formula & space group & system & method & remark & result \\
\hline
reaction WH6(g) + e⁻ → WH5(g) + H⁻(g) & - & - & r2SCAN-D4//ωB97X-D3(BJ) & not checked against measurements & 0 K thermochemical limit for the reaction 2.04 eV \\
deposition of solid Mo from gaseous Mo(CH2CHCHCH2)3 and HCHO by Mo(CH2CHCHCH2)3 + 6 HCHO → Mo + 6 C2H2 + 6 CO + 9 H2, with all other species gaseous & - & - & ωB97M(2) with measured sublimation enthalpies & the same calculation in ωB97M-V missed its lab check & 298 K reaction enthalpy 11.20 eV \\
surface reaction AlH3Br* + TiBr3* → TiHBr3* + AlH2Br* on the Al-terminated γ-TiAl(110) surface & - & - & harmonic transition-state theory on RPBE//rev-vdW-DF2 & a bond is so stretched that an adsorbate may be little more than its pieces; may include the slab's own magnetism; further bonds break past the saddle & 200 °C forward rate constant per site at unit coverages, log10(k/s⁻¹) 10.1; 300 °C forward rate constant per site at unit coverages, log10(k/s⁻¹) 10.6; 400 °C forward rate constant per site at unit coverages, log10(k/s⁻¹) 10.9 \\
oxygen vacancy (V_O) close to the interface between amorphous SiO2 and amorphous InGaZnO4 (model 2) & - & 0.5 Å into the amorphous InGaZnO4 from interface 1, total charge +2, reaction: H in the O vacancy + H on a nearby anion → the vacancy + H2 & HISS + transition-state theory with a kT/h prefactor & one path at one site in one model; an end point may not be fully relaxed; not checked against measurements & log10 of the ZPE-corrected reverse rate constant in s⁻¹ at 125 °C 1.1; log10 of the ZPE-corrected reverse rate constant in s⁻¹ at 400 °C 6.1 \\
β-brass (CuZn) & Pm-3m & (001) top surface, current along [100], single crystal with fully diffuse surfaces & r2SCAN + a Boltzmann size-effect model & not checked against measurements; its bulk resistivity comes from a calculation that missed its lab check & thin-film resistivity at 295 K and 5 nm thickness 10.6 μΩ-cm; thin-film resistivity at 295 K and 10 nm thickness 7.42 μΩ-cm; thin-film resistivity at 295 K and 20 nm thickness 5.67 μΩ-cm \\
electron-impact production of I⁺ from gaseous TiI with neutral Ti and 2 free electrons in the final state & - & - & ωB97M-V//ωB97X-D3(BJ) & not checked against measurements; includes a large, rough spin-orbit shift; a ground state's spin is unsure & 0 K thermochemical limit for the reaction 13.17 eV \\
tetragonal MoSi2 & I4/mmm & free-standing (110) slab, 0.68 nm thick,, 3 atomic layers, with 5.6 N atoms/nm² adsorbed in an ordered layer on the top face & RPBE on rescaled r2SCAN geometries & this method missed its lab check on elements' work functions & work function Φ averaged over both faces 4.49 eV \\
M-phase (P21/c) HfO2 (111) film with 5 layers of metal ions and vacuum on both sides & - & with 6 H2O taken up on each face per 49 Å² cell & PBEsol on r2SCAN+rVV10 geometries & the same calculation in r2SCAN+rVV10 missed its lab check & E_surf (mean of both faces, relative to the crystal and free H2O at 0 K) -0.74 J/m2; adsorption energy per H2O relative to the bare film (negative if favorable) -1.084 eV \\